CrNi5P (P4/mmm) was studied in PBEsol+DMFT, where its maximum long-time d-shell magnetic moment in the paramagnetic phase equals 3.116 μB and its largest instantaneous d-shell moment m_inst equals 3.470 μB.